Computed values

| compound | space group | functional | heat of formation [eV/atom] |
|---|---|---|---|
| cubic As4 Ge13 Te2 | No. 227 | r2SCAN+rVV10 | 0.1 |